DFT results

Q: What does rev-vdW-DF2 give for the reaction Rh(EtCp)(CO)2* + H* → Rh(CO)2* + EtCpH* on Rh(111) precovered with 10.2 H per nm² (1.57 nm² cell, EtCpH: 1-ethylcyclopentadiene) (remark: the barrier may be too high, as the path starts above the reactants' lowest state)?
A: The Rh-C distance in the transition state (breaking bond) is 2.37 Å, the C-H distance in the transition state (forming bond) is 1.55 Å, the magnitude of the transition state's imaginary frequency (rigid slab) is 613 cm-1, the net Bader charge on the adsorbate in the transition state is -0.18 e and the zero-point correction to the forward barrier is -0.12 eV.